First-principles data

With DFT-r2SCAN, we obtain for Hf6NO (R-3) (remark: without LO-TO splitting) a highest optical phonon frequency at Γ of 535 cm⁻¹.
With PET-MAD-S 1.6+D3(BJ) (machine-learned potential), we obtain for C22H4F8O2 (P-1) (at 6 GPa) (remark: without LO-TO splitting) a highest optical phonon frequency at Γ of 3304 cm⁻¹.
Calculations on an ultrathin sheet of WS2 with DFT-r2SCAN (remark: without LO-TO splitting) yield a highest optical phonon frequency at Γ of 437 cm⁻¹.
With DFT (LDA), we obtain for Sr2SeI2 (R-3m) (remark: without LO-TO splitting) a highest optical phonon frequency at Γ of 175 cm⁻¹.
Calculations on TaWCo3Ni3 (Amm2) with DFT-HSE06 (remark: without LO-TO splitting) yield a highest optical phonon frequency at Γ of 306 cm⁻¹.
With DFT-PBEsol, we obtain for HfCu2Zn (P4/mmm) (on the lattice of TiCu2Zn) (remark: without LO-TO splitting) a highest optical phonon frequency at Γ of 251 cm⁻¹.
Calculations on hcp Cu (P6_3/mmc) (+3% (0001) biaxial strain) with MACE-MPA-0 (machine-learned potential) (remark: without LO-TO splitting) yield a highest optical phonon frequency at Γ of 235 cm⁻¹.
With SevenNet-l3i5 (machine-learned potential), we obtain for Ba2In2O5 (P2_1/c) (remark: without LO-TO splitting) a highest optical phonon frequency at Γ of 777 cm⁻¹.
With SevenNet-l3i5+D3(BJ) (machine-learned potential), we obtain for In4TeSe2S (P3m1) (remark: without LO-TO splitting) a highest optical phonon frequency at Γ of 244 cm⁻¹.
With rVV10, we obtain for C6H2F4O2 (P21/c) (+1% biaxial strain in the (010) plane) (remark: without LO-TO splitting) a highest optical phonon frequency at Γ of 3285 cm⁻¹.
Calculations on Hg2SSe (I41/amd) with MACE-MPA-0 (machine-learned potential) (remark: without LO-TO splitting) yield a highest optical phonon frequency at Γ of 197 cm⁻¹.
With DFT-PBEsol, we obtain for PbSrSc4O8 (P-31m) (remark: without LO-TO splitting) a highest optical phonon frequency at Γ of 823 cm⁻¹.
Calculations on InSnCrH6 (P-6m2) with rVV10 (remark: without LO-TO splitting) yield a highest optical phonon frequency at Γ of 1605 cm⁻¹.
With HSE06+D3(BJ), we obtain for C20H14N2S6 (P2_1/c) (at p = 4.5 GPa) (remark: without LO-TO splitting) a highest optical phonon frequency at Γ of 3251 cm⁻¹.
With DFT-r2SCAN, we obtain for La2Zr2O7 (P21) (remark: without LO-TO splitting) a highest optical phonon frequency at Γ of 756 cm⁻¹.
With PET-OMat-S (machine-learned potential), we obtain for Ag5NiSn2 (R3m) (remark: without LO-TO splitting) a highest optical phonon frequency at Γ of 149 cm⁻¹.